Calculated properties

Ba₂CaAl₂P₄ in C2/m by TPSS (remark: doubtful: it includes the strain energy of another functional's geometry) -> formation energy -1.08 eV per atom
HfSn3Te4 in I4mm by r²SCAN+rVV10 -> formation energy -0.18 eV per atom
MgZnGa in C2/m by DFT-HSE06 (remark: doubtful: it includes the strain energy of another functional's geometry) -> formation energy -0.10 eV per atom
CaMgGa₂Al in I-4m2 by r²SCAN+rVV10 -> formation energy -0.42 eV per atom